DFT results

Crystal & Case & Theory & Remark & EB(Rh 3d5/2) (EF = 0, calibrated to one experimental line) [eV] & Binding energy offset of the rhodium 3d5/2 photoemission peak from the substrate's own peak [eV] & Initial-state contribution to the Rh 3d5/2 core-level shift relative to the substrate peak [eV] & Final-state (screening) contribution to the Rh 3d5/2 binding energy shift from the substrate line [eV] \\
\hline
Rh(111) (clean surface) & surface Rh atom (bonded to 9 Rh, and to C of the adsorbate; 0.1 Å above the adsorbate-free surface's top heavy atom) beside the adsorbed product of the step SiMe3* → SiMe2* + Me* (earlier: SiMe3(NMe2) dissociates at its bond to NMe2), areal coverage of 1.01 per square nanometer & r2SCAN ΔSCF on r2SCAN+rVV10 geometries & its lab check passed, but had no case like this; the product may have lower forms & 307.12 & -0.10 & -0.33 & 0.23 \\